Simulation summary

Crystal  System  Functional  Remark  Thermochemical threshold energy at 0 K [eV]
the gas-phase ion-pair formation e⁻ + RhCp(CO)(thf) → Rh(CO)(thf)⁺ + Cp⁻ + e⁻  thf: tetrahydrofuran  ωB97M-V//ωB97X-D3(BJ)  not checked against measurements; a ground state's spin is unsure  7.62